Relaxed structures from a DFT study of interstitial H near the interface of GeO2 on Ge(001)

They can include metastable forms and reference structures, such as a clean host or a free molecule. Learned potentials proposed many of the starting structures, and made any amorphous part.

A periodic cell (Ge124H7O63, charge -1), relaxed in r2SCAN:
194
Lattice="11.3532 0 0 0 11.3532 0 0.4811 -0.3806 28.5721" pbc="T T T"
O 5.042 4.792 0.138
H 4.401 9.268 0.103
O 5.735 0.524 0.613
H 0.231 4.651 0.672
O 8.354 8.545 0.728
O 3.16 2.821 0.883
Ge 7.134 1.389 1.327
H 10.253 6.841 1.309
Ge 2.008 7.465 1.318
Ge 9.715 9.567 1.31
Ge 10.396 4.037 1.407
Ge 2.03 1.587 1.51
Ge 3.916 9.118 1.527
Ge 4.301 4.018 1.561
Ge 7.494 7.197 1.603
Ge 9.411 5.992 2.372
Ge 0.215 8.52 2.688
Ge 3.166 11.155 2.743
Ge 8.573 11.238 2.681
Ge 2.922 5.629 2.751
Ge 0.215 2.562 2.884
Ge 5.981 2.869 2.907
Ge 5.756 8.278 2.927
Ge 7.516 4.402 4.096
Ge 10.031 1.204 4.208
Ge 4.561 1.279 4.171
Ge 1.553 4.16 4.205
Ge 7.194 9.841 4.186
Ge 1.587 9.933 4.178
Ge 4.381 6.849 4.328
Ge 10.31 7.095 4.285
Ge 3.046 2.706 5.549
Ge 8.648 2.75 5.554
Ge 5.88 5.444 5.64
Ge 2.969 8.41 5.601
Ge 8.669 8.405 5.57
Ge 0.207 5.554 5.698
Ge 0.124 11.216 5.651
Ge 5.876 11.245 5.684
Ge 1.578 1.326 6.99
Ge 10.088 4.107 7.029
Ge 7.239 6.98 6.998
Ge 4.413 9.808 7.033
Ge 7.316 1.317 7.058
Ge 4.434 4.089 7.064
Ge 1.615 6.979 7.087
Ge 10.073 9.783 7.063
Ge 2.983 -0.108 8.41
Ge 0.184 2.727 8.45
Ge 8.667 5.565 8.406
Ge 5.849 8.395 8.448
Ge 5.855 2.684 8.473
Ge 3.032 5.54 8.483
Ge 0.149 8.369 8.475
Ge 8.691 11.232 8.488
Ge 7.269 4.158 9.843
Ge 1.592 9.814 9.841
Ge 4.399 1.28 9.861
Ge 10.136 1.298 9.885
Ge 1.587 4.129 9.9
Ge 10.066 6.947 9.877
Ge 4.455 6.971 9.89
Ge 7.247 9.815 9.897
Ge 8.708 2.768 11.248
Ge 0.202 -0.146 11.285
Ge 5.779 -0.137 11.292
Ge 3.019 2.701 11.313
Ge 5.855 5.532 11.302
Ge 11.493 5.543 11.293
Ge 3.02 8.418 11.269
Ge 8.663 8.376 11.306
Ge 7.203 1.379 12.579
Ge 1.583 6.994 12.647
Ge 1.627 1.238 12.729
Ge 4.425 4.138 12.743
Ge 7.236 6.954 12.735
Ge 10.129 9.792 12.689
Ge 10.103 4.137 12.753
Ge 4.383 9.815 12.779
Ge 8.625 -0.052 13.892
Ge 11.566 2.662 14.095
Ge 2.963 5.587 14.09
Ge 11.579 8.37 14.141
Ge 5.854 2.708 14.152
Ge 8.679 5.583 14.169
Ge 5.78 8.349 14.158
Ge 2.992 -0.135 14.286
Ge 7.315 9.842 15.319
Ge 10.058 1.226 15.384
Ge 1.624 4.101 15.496
Ge 7.26 4.152 15.579
Ge 10.176 6.943 15.579
Ge 4.267 7.002 15.628
Ge 4.523 1.249 15.66
Ge 1.551 9.761 15.742
Ge 9.162 8.926 16.586
Ge 10.881 10.749 16.744
Ge 8.943 2.861 16.797
Ge 3.333 3.02 16.92
Ge 11.352 5.241 16.902
Ge 5.633 5.441 16.892
Ge 6.027 11.11 16.906
O 10.114 4.054 17.343
Ge 2.944 8.38 17.291
O 4.483 4.239 17.543
H 6.911 0.597 17.825
H 0.589 5.615 18.242
O 6.38 6.42 18.188
O 8.392 8.816 18.198
O 8.446 2.136 18.346
O 10.777 0.15 18.368
O 2.515 2.447 18.388
Ge 4.696 9.708 18.389
O 2.094 7.42 18.605
O 3.941 11.068 19.247
O 10.671 7.485 19.348
O 6.703 3.877 19.559
O 5.504 8.734 19.648
Ge 9.187 8.383 19.689
O 1.093 9.736 19.684
Ge 8.214 3.001 19.836
Ge 6.348 7.207 19.753
Ge 0.951 7.998 19.812
Ge 11.058 10.782 19.926
Ge 2.582 2.946 20.058
O 9.59 4.002 20.194
O 3.808 4.163 20.305
O 1.082 3.735 20.44
O 7.948 7.445 20.467
O 9.705 9.83 20.54
Ge 5.475 4.396 20.716
Ge 3.943 0.211 20.909
O 5.618 6.123 20.936
O 11.482 0.718 20.987
O 2.839 1.547 21.067
O 8.008 1.9 21.176
O 5.571 0.688 21.336
Ge 10.932 3.888 21.305
O 1.231 7.597 21.491
O 3.461 10.213 21.89
Ge 6.534 1.905 22.125
O 10.875 5.434 22.062
O 5.847 3.519 22.186
O 10.668 2.748 22.594
O 5.633 8.403 22.581
Ge 11.211 1.093 22.673
Ge 0.391 6.738 22.781
Ge 4.374 9.49 23.187
O 10.019 -0.007 23.255
O 3.371 2.835 23.61
O 10.398 7.567 23.585
O 1.256 0.985 23.718
O 7.655 6.419 23.68
O 6.927 1.529 23.764
Ge 6.064 7.166 23.776
O 1.657 6.257 23.891
H 3.888 3.554 23.992
O 4.616 6.135 23.961
O 3.176 8.625 24.116
O 4.972 10.829 24.14
Ge 2.071 2.251 24.616
Ge 9.19 6.728 24.58
Ge 3.136 6.935 24.568
O 7.869 10.356 24.608
Ge 6.504 0.096 24.667
Ge 9.464 -0.274 24.902
O 0.973 3.578 24.88
O 9.987 5.236 25.038
O 5.981 8.218 25.183
O 10.41 9.791 25.577
H 9.424 0.987 25.737
Ge 11.174 4.319 25.952
O 8.7 7.634 26.004
O 2.781 1.572 26.062
O 6.354 0.672 26.309
O 3.034 6.703 26.296
O 1.625 10.302 26.425
Ge 7.058 7.996 26.533
O 10.323 2.98 26.713
O 11.796 7.799 26.909
Ge 11.494 9.511 26.895
Ge 2.628 0.189 27.108
O 0.746 5.172 27.171
O 6.394 6.554 27.252
Ge 1.678 6.658 27.449
O 6.865 9.454 27.471
O 4.147 10.745 27.461
Ge 5.888 10.923 27.578
O 8.192 4.371 27.733
Ge 9.349 3.117 28.192
O 8.472 1.601 28.445
O 10.82 10.011 28.43
Ge 6.963 5.409 28.468
O 1.788 0.659 28.564

A periodic cell (Ge124H7O63, net moment 1 μB), relaxed in r2SCAN:
194
Lattice="11.3532 0 0 0 11.3532 0 0.4811 -0.3806 28.5721" pbc="T T T"
O 5.069 4.743 0.14
H 4.294 9.302 0.056
O 6.001 0.716 0.502
O 3.141 2.802 0.833
O 8.573 8.191 0.784
Ge 7.627 1.28 0.972
H 11.129 5.369 0.99
Ge 2.017 7.413 1.296
Ge 9.773 9.413 1.329
Ge 1.95 1.631 1.466
Ge 4.278 3.981 1.532
Ge 10.161 4.283 1.466
Ge 3.838 9.144 1.489
Ge 7.453 7.051 1.633
H 7.368 2.651 1.687
Ge 8.63 11.143 2.649
Ge 2.933 5.605 2.74
Ge 0.178 8.332 2.678
Ge 3.004 11.137 2.724
Ge 0.16 2.729 2.764
Ge 5.717 8.3 2.827
Ge 5.728 2.753 3.028
Ge 8.712 5.507 2.991
Ge 10.052 1.248 4.1
Ge 7.141 9.836 4.139
Ge 1.526 4.182 4.199
Ge 1.477 9.842 4.166
Ge 4.361 1.181 4.266
Ge 7.205 4.148 4.35
Ge 4.373 6.885 4.279
Ge 10.168 6.976 4.257
Ge 8.637 8.428 5.548
Ge 2.933 2.703 5.593
Ge 8.67 2.664 5.612
Ge 2.933 8.396 5.589
Ge 11.43 11.231 5.609
Ge 5.783 5.545 5.743
Ge 0.169 5.553 5.698
Ge 5.818 11.204 5.682
Ge 1.501 1.308 7.024
Ge 10.068 4.109 7.045
Ge 7.239 7.025 7.034
Ge 4.366 9.784 7.043
Ge 10.028 9.81 7.042
Ge 7.253 1.277 7.067
Ge 4.361 4.08 7.079
Ge 1.577 6.978 7.083
Ge 8.64 5.565 8.417
Ge 2.944 11.238 8.414
Ge 5.816 2.687 8.471
Ge 11.474 2.71 8.482
Ge 2.977 5.541 8.499
Ge 5.807 8.399 8.475
Ge 11.467 8.388 8.454
Ge 8.645 11.221 8.502
Ge 7.232 4.158 9.846
Ge 1.555 9.813 9.844
Ge 4.361 1.279 9.86
Ge 10.076 1.293 9.911
Ge 1.541 4.12 9.909
Ge 4.416 6.963 9.902
Ge 10.044 6.959 9.87
Ge 7.205 9.816 9.917
Ge 5.744 -0.125 11.302
Ge 11.521 -0.144 11.289
Ge 2.988 2.703 11.314
Ge 8.66 2.773 11.265
Ge 5.821 5.529 11.309
Ge 11.463 5.553 11.295
Ge 2.986 8.42 11.274
Ge 8.635 8.376 11.309
Ge 7.162 1.387 12.597
Ge 1.598 1.242 12.728
Ge 4.393 4.139 12.75
Ge 1.556 6.995 12.652
Ge 7.209 6.954 12.736
Ge 10.102 9.794 12.691
Ge 10.071 4.147 12.753
Ge 4.353 9.821 12.781
Ge 8.6 -0.044 13.888
Ge 11.545 2.676 14.09
Ge 2.939 5.594 14.095
Ge 11.556 8.376 14.139
Ge 5.818 2.716 14.167
Ge 8.655 5.593 14.174
Ge 5.758 8.356 14.155
Ge 2.967 -0.125 14.286
Ge 7.297 9.849 15.315
Ge 10.04 1.234 15.371
Ge 1.605 4.109 15.5
Ge 7.236 4.16 15.581
Ge 4.251 7.009 15.627
Ge 10.157 6.955 15.579
Ge 4.494 1.255 15.673
Ge 1.535 9.765 15.735
Ge 9.147 8.939 16.582
Ge 10.87 10.759 16.727
Ge 8.93 2.871 16.783
Ge 3.312 3.033 16.932
Ge 11.337 5.257 16.903
Ge 5.621 5.456 16.898
Ge 6.02 11.123 16.901
O 10.081 4.084 17.322
Ge 2.942 8.399 17.286
O 4.476 4.245 17.538
H 6.908 0.619 17.808
H 0.566 5.623 18.248
O 6.355 6.454 18.184
O 8.388 8.835 18.196
O 10.79 0.164 18.346
O 8.465 2.15 18.34
O 2.481 2.495 18.404
Ge 4.699 9.723 18.389
O 2.085 7.435 18.585
O 3.955 -0.254 19.23
O 10.674 7.51 19.354
O 6.774 3.93 19.563
Ge 9.191 8.413 19.687
O 5.498 8.755 19.657
O 1.105 9.756 19.69
Ge 8.274 3.032 19.826
Ge 6.352 7.23 19.757
Ge 0.958 8.017 19.805
Ge 11.071 10.809 19.909
Ge 2.614 2.972 20.078
O 9.667 4.014 20.184
O 3.877 4.152 20.301
O 1.157 3.803 20.53
O 7.955 7.472 20.463
O 9.712 9.866 20.525
Ge 5.534 4.414 20.724
Ge 3.983 0.241 20.892
O 11.498 0.766 20.946
O 5.64 6.143 20.946
O 2.86 1.558 21.067
O 8.068 1.918 21.152
O 5.613 0.723 21.301
Ge 10.973 3.917 21.339
O 1.27 7.593 21.473
O 3.526 10.227 21.863
Ge 6.597 1.917 22.102
O 10.891 5.451 22.125
O 5.921 3.536 22.19
Ge 11.252 1.105 22.643
O 10.698 2.759 22.614
O 5.723 8.423 22.591
Ge 0.431 6.774 22.785
O 10.096 -0.041 23.215
Ge 4.444 9.508 23.153
O 3.533 2.715 23.611
O 10.45 7.637 23.581
O 1.296 0.989 23.692
O 7.034 1.503 23.72
O 7.729 6.449 23.726
Ge 6.135 7.194 23.799
O 1.694 6.318 23.917
H 4.011 3.481 23.952
O 4.681 6.168 23.966
O 3.242 8.659 24.09
O 5.054 10.832 24.117
Ge 6.601 0.075 24.618
Ge 2.159 2.233 24.57
Ge 9.272 6.792 24.6
Ge 3.201 6.977 24.556
O 7.967 10.332 24.616
O 1.161 3.652 24.783
Ge 9.56 -0.269 24.872
O 10.129 5.335 25.072
O 6.04 8.239 25.217
O 10.549 9.838 25.573
H 9.515 1.012 25.67
Ge 11.369 4.389 25.871
O 2.775 1.525 26.045
O 8.767 7.682 26.038
O 6.438 0.662 26.254
O 3.126 6.78 26.294
O 10.522 3.049 26.612
Ge 7.113 8.001 26.564
O 1.781 10.141 26.564
O 0.46 7.735 26.912
Ge 11.559 9.459 26.918
Ge 2.668 0.174 27.125
O 0.94 5.126 27.169
O 6.476 6.529 27.261
Ge 1.769 6.666 27.427
O 8.129 4.181 27.611
O 6.885 9.438 27.551
O 4.234 10.891 27.601
Ge 5.981 10.972 27.563
Ge 9.49 3.123 28.029
O 8.982 1.414 28.086
Ge 7.019 5.305 28.41
O 10.812 9.894 28.447
O 1.742 0.666 28.526

A periodic cell (Ge124H7O63, charge -1), relaxed in r2SCAN:
194
Lattice="11.3532 0 0 0 11.3532 0 0.4811 -0.3806 28.5721" pbc="T T T"
O 5.056 4.781 0.099
H 4.34 9.297 0.052
O 5.942 0.655 0.643
O 3.125 2.842 0.8
O 8.579 8.191 0.776
H 11.146 5.416 1.012
Ge 2.025 7.434 1.295
Ge 9.741 9.448 1.32
Ge 7.463 1.588 1.36
Ge 1.954 1.654 1.443
Ge 4.286 4.001 1.503
Ge 10.16 4.319 1.458
Ge 3.862 9.162 1.479
Ge 7.448 7.083 1.655
H 8.598 2.57 2.054
Ge 8.565 11.158 2.624
Ge 0.151 2.739 2.735
Ge 2.943 5.616 2.725
Ge 0.175 8.369 2.657
Ge 3.03 11.162 2.7
Ge 5.85 2.701 2.816
Ge 5.726 8.329 2.85
Ge 8.728 5.533 2.989
Ge 10.052 1.216 4.054
Ge 1.505 9.855 4.144
Ge 4.442 1.231 4.171
Ge 1.54 4.172 4.17
Ge 10.187 6.996 4.244
Ge 7.183 9.828 4.158
Ge 7.209 4.118 4.268
Ge 4.386 6.881 4.269
Ge 2.986 2.697 5.538
Ge 8.686 2.659 5.553
Ge 2.949 8.397 5.569
Ge 8.66 8.418 5.557
Ge 0.098 11.241 5.582
Ge 5.838 11.226 5.642
Ge 5.811 5.512 5.694
Ge 0.187 5.552 5.667
Ge 1.547 1.306 6.974
Ge 7.276 1.285 7.035
Ge 10.079 4.099 7.002
Ge 7.255 6.996 7.005
Ge 4.391 9.796 7.008
Ge 10.054 9.815 7.025
Ge 4.381 4.077 7.051
Ge 1.59 6.976 7.059
Ge 0.153 2.706 8.432
Ge 5.835 2.685 8.446
Ge 8.658 5.547 8.394
Ge 5.826 8.39 8.434
Ge 11.483 8.384 8.435
Ge 2.967 11.236 8.388
Ge 2.996 5.537 8.47
Ge 8.663 11.225 8.475
Ge 4.383 1.273 9.837
Ge 7.25 4.149 9.827
Ge 10.058 6.949 9.847
Ge 1.575 9.809 9.821
Ge 10.106 1.292 9.874
Ge 1.56 4.114 9.879
Ge 4.434 6.962 9.872
Ge 7.225 9.807 9.883
Ge 8.686 2.763 11.238
Ge 5.763 -0.138 11.275
Ge 11.538 -0.15 11.264
Ge 3.004 2.695 11.29
Ge 5.838 5.525 11.284
Ge 11.48 5.543 11.271
Ge 3.004 8.413 11.251
Ge 8.65 8.369 11.285
Ge 7.186 1.373 12.569
Ge 1.571 6.987 12.63
Ge 1.613 1.234 12.708
Ge 4.41 4.131 12.726
Ge 10.088 4.137 12.733
Ge 7.222 6.948 12.716
Ge 10.117 9.787 12.669
Ge 4.368 9.812 12.761
Ge 8.616 -0.056 13.875
Ge 5.839 2.704 14.14
Ge 11.557 2.663 14.075
Ge 2.953 5.583 14.074
Ge 5.77 8.347 14.14
Ge 11.571 8.368 14.12
Ge 8.666 5.582 14.152
Ge 2.98 -0.136 14.268
Ge 7.308 9.839 15.302
Ge 10.051 1.224 15.363
Ge 1.618 4.098 15.482
Ge 4.511 1.246 15.649
Ge 7.25 4.147 15.563
Ge 10.168 6.944 15.557
Ge 4.258 6.999 15.613
Ge 1.545 9.757 15.725
Ge 9.157 8.925 16.57
Ge 10.876 10.748 16.725
Ge 8.942 2.863 16.779
Ge 3.325 3.02 16.914
Ge 11.348 5.248 16.882
Ge 5.628 5.441 16.877
Ge 6.026 11.111 16.888
O 10.102 4.069 17.318
Ge 2.946 8.387 17.28
O 4.479 4.239 17.529
H 6.914 0.604 17.798
H 0.582 5.63 18.222
O 6.376 6.428 18.163
O 8.396 8.814 18.183
O 10.774 0.148 18.347
O 8.464 2.14 18.333
O 2.505 2.457 18.383
Ge 4.706 9.707 18.379
O 2.094 7.439 18.597
O 3.956 11.068 19.234
O 10.683 7.501 19.342
O 6.75 3.895 19.554
O 5.513 8.731 19.636
Ge 6.353 7.2 19.738
Ge 9.191 8.386 19.677
O 1.093 9.759 19.693
Ge 8.256 3.009 19.825
Ge 0.96 8.019 19.814
Ge 11.048 10.797 19.914
Ge 2.601 2.935 20.06
O 9.638 4.006 20.178
O 3.856 4.118 20.302
O 7.957 7.435 20.446
O 1.125 3.757 20.464
O 9.695 9.84 20.524
Ge 5.515 4.386 20.718
Ge 3.973 0.214 20.897
O 5.62 6.118 20.916
O 11.438 0.752 20.963
O 2.828 1.517 21.048
O 8.054 1.9 21.157
O 5.597 0.728 21.285
Ge 10.964 3.909 21.312
O 1.257 7.614 21.486
O 3.526 10.204 21.875
Ge 6.584 1.899 22.115
O 10.905 5.461 22.058
O 5.911 3.522 22.189
O 10.695 2.776 22.605
O 5.706 8.399 22.586
Ge 11.209 1.109 22.661
Ge 0.427 6.759 22.788
Ge 4.444 9.492 23.176
O 10.018 0.022 23.267
O 3.446 2.753 23.585
O 10.441 7.608 23.585
O 1.27 0.968 23.679
O 7.007 1.495 23.736
O 7.721 6.435 23.723
Ge 6.131 7.186 23.809
O 1.707 6.278 23.885
H 3.965 3.47 23.969
O 4.684 6.152 23.979
O 3.237 8.636 24.103
O 5.046 10.837 24.111
Ge 2.121 2.205 24.581
Ge 9.258 6.769 24.613
Ge 3.193 6.95 24.562
Ge 6.573 0.086 24.676
O 7.942 10.343 24.666
O 1.074 3.577 24.84
Ge 9.535 -0.269 24.935
O 10.124 5.305 25.038
O 6.042 8.262 25.197
O 10.568 9.828 25.551
H 9.495 0.976 25.791
Ge 11.291 4.334 25.922
O 2.799 1.478 26.012
O 8.75 7.67 26.037
O 6.41 0.71 26.289
O 3.097 6.721 26.29
Ge 7.106 8.061 26.564
O 1.791 10.116 26.562
O 10.394 3.029 26.667
O 0.455 7.714 26.885
Ge 11.567 9.44 26.909
Ge 2.701 0.14 27.12
O 0.891 5.097 27.18
O 6.394 6.648 27.304
Ge 1.741 6.631 27.434
O 6.941 9.507 27.52
O 8.18 4.456 27.561
O 4.263 10.852 27.556
Ge 6.022 -0.315 27.652
Ge 9.354 3.23 28.087
O 8.5 1.705 28.274
Ge 6.969 5.411 28.417
O 10.816 9.892 28.427
O 1.763 0.66 28.503

A periodic cell (Ge124H7O63, charge -1), relaxed in r2SCAN:
194
Lattice="11.3532 0 0 0 11.3532 0 0.4811 -0.3806 28.5721" pbc="T T T"
O 5.351 4.465 0.128
H 4.347 9.322 0.107
Ge 3.51 4.335 0.164
O 5.787 0.531 0.586
O 8.563 8.247 0.815
O 3.404 2.625 0.887
H 11.176 5.424 1.044
Ge 7.112 1.49 1.297
Ge 9.703 9.536 1.328
Ge 2.043 1.64 1.446
Ge 1.981 7.48 1.362
Ge 3.848 9.182 1.527
Ge 10.224 4.346 1.557
Ge 7.434 7.107 1.665
H 4.888 3.931 2.486
Ge 3.079 5.541 2.506
Ge 8.549 11.29 2.635
Ge 0.151 8.474 2.676
Ge 0.259 2.764 2.774
Ge 3.067 11.185 2.751
Ge 5.87 2.845 2.922
Ge 5.731 8.351 2.883
Ge 8.752 5.591 3.029
Ge 10.113 1.274 4.079
Ge 1.657 4.267 4.127
Ge 4.501 1.256 4.203
Ge 4.369 6.842 4.213
Ge 1.538 9.883 4.181
Ge 7.199 9.877 4.162
Ge 10.227 7.054 4.263
Ge 7.325 4.141 4.361
Ge 3.033 2.753 5.532
Ge 8.78 2.687 5.631
Ge 0.254 5.586 5.649
Ge 2.994 8.394 5.563
Ge 8.691 8.468 5.566
Ge 0.133 11.267 5.607
Ge 5.835 5.548 5.689
Ge 5.875 11.25 5.678
Ge 1.589 1.36 6.973
Ge 10.158 4.161 7.034
Ge 7.276 7.037 7.002
Ge 4.413 9.813 7.018
Ge 7.318 1.313 7.064
Ge 4.425 4.112 7.066
Ge 1.626 7.008 7.071
Ge 10.083 9.852 7.05
Ge 2.995 -0.081 8.39
Ge 8.692 5.596 8.398
Ge 0.166 8.416 8.45
Ge 5.857 8.424 8.449
Ge 8.698 -0.096 8.507
Ge 0.211 2.749 8.457
Ge 5.873 2.72 8.465
Ge 3.033 5.57 8.483
Ge 4.414 1.304 9.847
Ge 7.29 4.19 9.836
Ge 1.608 9.847 9.832
Ge 10.148 1.332 9.889
Ge 1.607 4.151 9.908
Ge 4.466 6.994 9.888
Ge 10.091 6.987 9.863
Ge 7.256 9.835 9.905
Ge 0.217 -0.117 11.281
Ge 5.791 -0.108 11.29
Ge 3.043 2.724 11.313
Ge 8.722 2.801 11.25
Ge 5.871 5.558 11.299
Ge 11.512 5.577 11.288
Ge 3.035 8.448 11.264
Ge 8.681 8.399 11.306
Ge 7.218 1.407 12.579
Ge 1.602 7.022 12.646
Ge 1.645 1.264 12.727
Ge 4.445 4.162 12.745
Ge 7.252 6.978 12.734
Ge 10.147 9.82 12.687
Ge 10.12 4.17 12.75
Ge 4.397 9.842 12.778
Ge 8.643 -0.024 13.89
Ge 11.585 2.692 14.091
Ge 2.981 5.612 14.089
Ge 0.244 8.397 14.14
Ge 5.872 2.733 14.156
Ge 8.695 5.611 14.17
Ge 5.796 8.376 14.157
Ge 3.007 -0.11 14.288
Ge 7.334 9.869 15.317
Ge 10.079 1.253 15.381
Ge 1.643 4.127 15.497
Ge 7.279 4.176 15.58
Ge 4.283 7.026 15.631
Ge 10.194 6.972 15.578
Ge 4.539 1.273 15.662
Ge 1.569 9.784 15.747
Ge 9.18 8.954 16.587
Ge 10.901 10.777 16.745
Ge 8.965 2.887 16.797
Ge 6.045 -0.221 16.905
Ge 3.349 3.044 16.925
Ge 11.372 5.27 16.902
Ge 5.652 5.465 16.892
O 10.131 4.086 17.341
Ge 2.961 8.402 17.302
O 4.503 4.262 17.543
H 6.928 0.62 17.826
H 0.609 5.646 18.241
O 6.4 6.444 18.186
O 8.411 8.841 18.197
O 8.473 2.154 18.344
O 10.804 0.174 18.371
O 2.528 2.474 18.393
Ge 4.72 9.727 18.39
O 2.115 7.449 18.623
O 3.972 11.091 19.245
O 10.693 7.518 19.345
O 6.747 3.902 19.562
Ge 9.207 8.41 19.689
O 5.527 8.754 19.652
O 1.115 9.765 19.702
Ge 8.251 3.014 19.839
Ge 6.37 7.226 19.755
Ge 0.969 8.026 19.831
Ge 11.078 10.811 19.932
Ge 2.612 2.957 20.068
O 9.639 4 20.191
O 3.851 4.161 20.305
O 1.129 3.763 20.474
O 7.972 7.465 20.465
O 9.72 9.859 20.54
Ge 5.514 4.41 20.719
Ge 3.975 0.223 20.911
O 5.641 6.138 20.934
O 11.491 0.753 20.99
O 2.86 1.551 21.07
O 8.041 1.914 21.179
O 5.6 0.712 21.332
Ge 10.967 3.905 21.32
O 1.232 7.63 21.513
O 3.506 10.211 21.878
Ge 6.567 1.922 22.13
O 10.891 5.46 22.057
O 5.89 3.54 22.191
O 10.707 2.773 22.617
O 5.676 8.399 22.596
Ge 11.242 1.114 22.684
Ge 0.403 6.753 22.803
Ge 4.409 9.489 23.182
O 10.055 0.01 23.266
O 3.429 2.82 23.627
O 10.407 7.569 23.617
O 1.293 0.995 23.72
O 7.682 6.403 23.718
O 6.956 1.537 23.767
Ge 6.093 7.161 23.795
O 1.682 6.267 23.894
H 3.902 3.586 23.974
O 4.638 6.137 23.971
O 3.205 8.631 24.109
O 5.004 10.834 24.128
Ge 2.116 2.251 24.625
Ge 9.219 6.711 24.623
Ge 3.16 6.946 24.579
O 7.899 10.354 24.586
Ge 6.537 0.095 24.656
Ge 9.491 -0.281 24.906
O 1.039 3.592 24.9
O 10.064 5.234 25.049
O 6.003 8.213 25.204
O 10.417 9.766 25.571
H 9.45 0.968 25.761
Ge 11.248 4.331 25.986
O 2.81 1.549 26.069
O 8.7 7.591 26.056
O 6.404 0.652 26.306
O 3.069 6.717 26.305
O 1.633 10.26 26.419
Ge 7.054 7.965 26.569
O 10.43 2.99 26.784
O 0.463 7.756 26.86
Ge 11.5 9.463 26.886
Ge 2.643 0.146 27.093
O 0.813 5.156 27.227
O 6.347 6.556 27.316
O 4.18 10.717 27.409
Ge 1.721 6.669 27.478
O 6.899 9.431 27.508
O 8.351 4.537 27.617
Ge 5.916 10.906 27.569
Ge 9.413 3.258 28.211
Ge 7.009 5.35 28.436
O 10.788 9.934 28.416
O 1.787 0.612 28.539
O 8.505 1.76 28.485
